DFT results

Q: What does r²SCAN give for the (101) surface of Sc3ZrPd2 (P4/mmm) (12.6 Å film) (remark: doubtful)?
A: The N(E) within ~0.2 eV of E$_{F}$ is 0.993 states/eV per atom.